Computed values

[GGA-PBE] HfReS2Te2 in Imm2, -1% biaxial strain in the (001) plane: lattice parameter a = 6.823 angstrom, b lattice parameter = 8.075 angstrom, cell length c = 10.81 angstrom, D_calc = 7.629 g/cc, mean nearest-neighbour distance = 2.545 angstrom, shortest Hf–X distance (X in the first shell) = 2.438 angstrom
[GGA-PBE] Na3CuI4 in #215: static dielectric constant = 5.0